Calculated properties

Formula & Space group & Case & Method & Remark & Result \\
\hline
Hf2S & P6_3/mmc & -0.75% biaxial strain parallel to (0001) & MS-B86bl & doubtful & density of states within about 0.2 eV of the Fermi level 0.473 states/eV per atom \\
Al3IrCa3Si2 & P-62m & - & PBEsol & doubtful & density of states within about 0.2 eV of the Fermi level 0.686 states/eV per atom \\
In2GaP2Bi & Cm & - & TASK & - & density of states within about 0.2 eV of the Fermi level 0.014 states/eV per atom \\
Zn3Rh2Ni & P4/mmm & - & HSE06 & - & density of states within about 0.2 eV of the Fermi level 0.307 states/eV per atom \\
LiAu & P2_13 & - & WC & - & density of states within about 0.2 eV of the Fermi level 0.235 states/eV per atom \\
Nb3N & P-6m2 & - & WC & - & density of states within about 0.2 eV of the Fermi level 0.740 states/eV per atom; mean Fermi velocity 3.904 10⁵ m/s \\
Zn4YMg2 & I4/mmm & - & vdW-DF3-opt2 & - & density of states within about 0.2 eV of the Fermi level 0.379 states/eV per atom \\
Zn5Ga & P-3m1 & - & HSE12 & - & density of states within about 0.2 eV of the Fermi level 0.238 states/eV per atom \\
Y2CuPt & Fm-3m & - & LDA & - & density of states within about 0.2 eV of the Fermi level 0.630 states/eV per atom; mean Fermi velocity 5.180 10⁵ m/s \\
CuRh3Mg4 & R-3m & - & PBEsol & - & density of states within about 0.2 eV of the Fermi level 0.354 states/eV per atom; shear modulus (Hill average) 55.23 GPa; Young's modulus (Hill average) 142.8 GPa; elastic constant C11 205.4 GPa; elastic constant C12 78.24 GPa; elastic constant C13 59.84 GPa \\
Zn4LaMg2 & I4/mmm & - & r2SCAN & - & density of states within about 0.2 eV of the Fermi level 0.397 states/eV per atom \\
PbAu3Sr2 & R-3m & - & r2SCAN+rVV10 & - & density of states within about 0.2 eV of the Fermi level 0.419 states/eV per atom \\
Al3AuPd2 & P4/mmm & constrained to the Pd2NiAl3 lattice & r2SCAN & - & density of states within about 0.2 eV of the Fermi level 0.225 states/eV per atom; Drude plasma energy (mean over directions) 8.030 eV; Drude plasma energy (in the basal plane) 8.170 eV; Drude plasma energy (along c) 7.743 eV; resistivity times mean free path, ρλ (mean over directions) 9.374 10⁻¹⁶ Ω m²; resistivity times mean free path, ρλ (in the basal plane) 9.035 10⁻¹⁶ Ω m² \\
WNb5 & C2/m & - & r2SCAN & - & density of states within about 0.2 eV of the Fermi level 1.155 states/eV per atom \\
RhCr & Pmma & - & r2SCAN & - & density of states within about 0.2 eV of the Fermi level 1.008 states/eV per atom; mean Fermi velocity 3.565 10⁵ m/s \\
Ir2VMo & P4/mmm & constrained to the NbVIr2 lattice & r2SCAN & - & density of states within about 0.2 eV of the Fermi level 0.865 states/eV per atom; mean Fermi velocity 4.289 10⁵ m/s; Drude plasma energy (mean over directions) 6.681 eV; Drude plasma energy (in the basal plane) 7.221 eV; Drude plasma energy (along c) 5.443 eV; resistivity times mean free path, ρλ (mean over directions) 6.496 10⁻¹⁶ Ω m² \\
Al4TaTi3 & C2 & - & BEEF-vdW & doubtful: the average over energy may be far from the value at the Fermi level itself, and can even change the other way & density of states within about 0.2 eV of the Fermi level 0.781 states/eV per atom \\
GaAgSc2 & Fm-3m & - & rMS-RPBEl & - & density of states within about 0.2 eV of the Fermi level 0.640 states/eV per atom; mean Fermi velocity 3.387 10⁵ m/s \\
ordered InP0.2Sb0.8 & R3m & +3% biaxial strain parallel to (0001) & r2SCAN+SOC & - & density of states within about 0.2 eV of the Fermi level 0.036 states/eV per atom; energy relative to the unstrained cell 16.93 meV/atom; mean in-plane stress, positive in tension 2.594 GPa \\
ZnTi2 & P6_3/mmc & constrained to the Ti2Al lattice & PBEsol & - & density of states within about 0.2 eV of the Fermi level 1.721 states/eV per atom; largest spin moment on one atom 0.000 μB; Drude plasma energy (mean over directions) 3.454 eV; Drude plasma energy (in the basal plane) 2.840 eV; Drude plasma energy (along c) 4.433 eV; resistivity times mean free path, ρλ (mean over directions) 9.014 10⁻¹⁶ Ω m² \\
Au4Sn3 & I4/mmm & - & r2SCAN+SOC & - & density of states within about 0.2 eV of the Fermi level 0.326 states/eV per atom \\
MoPt3Zn2 & P4/mmm & - & r2SCAN-L & - & density of states within about 0.2 eV of the Fermi level 0.480 states/eV per atom \\
SnY2CaC & P4/mmm & - & r2SCAN & - & density of states within about 0.2 eV of the Fermi level 0.100 states/eV per atom; Drude plasma energy (mean over directions) 1.593 eV; Drude plasma energy (in the basal plane) 1.529 eV; Drude plasma energy (along c) 1.714 eV; resistivity times mean free path, ρλ (mean over directions) 101.5 10⁻¹⁶ Ω m²; resistivity times mean free path, ρλ (in the basal plane) 107.3 10⁻¹⁶ Ω m² \\
VNbCN & P-6m2 & - & AM05 & - & density of states within about 0.2 eV of the Fermi level 0.719 states/eV per atom; spin polarisation near the Fermi level 5.23 %; largest spin moment on one atom 0.188 μB \\